Simulation summary

r²SCAN+rVV10 gives BiAgMgAcAs (space group P3m1, no. 156) a rigidity modulus of 28 GPa and a Young's modulus of 71 GPa.

r²SCAN predicts that zinc titanium nitride (space group Cc, no. 9) has a mean atomic volume of 12.0 Å3/atom.

r²SCAN+U predicts that YAl(BO3)2 (space group R-3) has a ρ$_{calc}$ of 3.98 g/cc.

r²SCAN gives Cr$_{9}$Cd$_{3}$S$_{16}$ (space group P6$_{3}$mc, no. 186) a mean atomic volume of 19.0 Å3/atom.